Computed values

monoclinic As2Se3 (P21/c), interstitial Cu
functional: DD-RSH-CAM
remark: a lower state may be missing; less sure for a partly filled d or f shell; this method missed its lab check
transition level (+1/−1) above Ev: 1.81 eV
transition level (+1/−1) below Ec: 0.38 eV

wurtzite ZnO (No. 186), F interstitial (F_i)
functional: DD-RSH-CAM
remark: a lower state may be missing; the host's gap may be too wide; this method missed its lab check
donor level (+1/0) above Ev: 0.75 eV
donor level (+1/0) below Ec: 3.19 eV
acceptor level (0/−1) above Ev: 2.08 eV
acceptor level (0/−1) below Ec: 1.86 eV